1. Bi$_{2}$CaO$_{6}$ [P321, No. 150]: a learned potential, on a structure that the potential relaxed and DFT didn't equilibrium volume V$_{0}$ from ML force field relaxation only (no DFT relaxation) 13.86 Å^3/atom, E$_{f}$ (MLIP energy and geometry, not DFT-relaxed) -1.460 eV per atom, MLP-predicted formation energy with respect to competing phases for a structure relaxed by the MLP only, without DFT 22 meV/atom
2. Pd$_{5}$Tc$_{3}$ [P6$_{3}$/mmc, No. 194]: a learned potential, on a structure that the potential relaxed and DFT didn't equilibrium volume V$_{0}$ from ML force field relaxation only (no DFT relaxation) 14.33 Å^3/atom, E$_{f}$ (MLIP energy and geometry, not DFT-relaxed) 0.108 eV per atom, MLP-predicted formation energy with respect to competing phases for a structure relaxed by the MLP only, without DFT 191 meV/atom
3. MgNiO3 [R-3]: a learned potential, on a structure that the potential relaxed and DFT didn't equilibrium volume V$_{0}$ from ML force field relaxation only (no DFT relaxation) 9.26 Å^3/atom, E$_{f}$ (MLIP energy and geometry, not DFT-relaxed) -1.735 eV per atom, MLP-predicted formation energy with respect to competing phases for a structure relaxed by the MLP only, without DFT 47 meV/atom
4. CsW9GaSb4 [P4/mmm]: a learned potential, on a structure that the potential relaxed and DFT didn't equilibrium volume V$_{0}$ from ML force field relaxation only (no DFT relaxation) 21.75 Å^3/atom, E$_{f}$ (MLIP energy and geometry, not DFT-relaxed) 0.110 eV per atom, MLP-predicted formation energy with respect to competing phases for a structure relaxed by the MLP only, without DFT 233 meV/atom
5. BeAl2C2 [P-3m1]: a learned potential, on a structure that the potential relaxed and DFT didn't equilibrium volume V$_{0}$ from ML force field relaxation only (no DFT relaxation) 10.00 Å^3/atom, E$_{f}$ (MLIP energy and geometry, not DFT-relaxed) -0.256 eV per atom, MLP-predicted formation energy with respect to competing phases for a structure relaxed by the MLP only, without DFT 42 meV/atom
6. Zr$_{2}$CuLuN$_{4}$ [P-3m1, No. 164]: a learned potential, on a structure that the potential relaxed and DFT didn't equilibrium volume V$_{0}$ from ML force field relaxation only (no DFT relaxation) 13.15 Å^3/atom, E$_{f}$ (MLIP energy and geometry, not DFT-relaxed) -1.480 eV per atom, MLP-predicted formation energy with respect to competing phases for a structure relaxed by the MLP only, without DFT 39 meV/atom
7. GaO [C2/m]: a learned potential, on a structure that the potential relaxed and DFT didn't equilibrium volume V$_{0}$ from ML force field relaxation only (no DFT relaxation) 13.62 Å^3/atom, E$_{f}$ (MLIP energy and geometry, not DFT-relaxed) -1.686 eV per atom, MLP-predicted formation energy with respect to competing phases for a structure relaxed by the MLP only, without DFT 221 meV/atom
8. WIn$_{16}$N$_{18}$ [P3, No. 143]: a learned potential, on a structure that the potential relaxed and DFT didn't equilibrium volume V$_{0}$ from ML force field relaxation only (no DFT relaxation) 15.63 Å^3/atom, E$_{f}$ (MLIP energy and geometry, not DFT-relaxed) 0.003 eV per atom, MLP-predicted formation energy with respect to competing phases for a structure relaxed by the MLP only, without DFT 63 meV/atom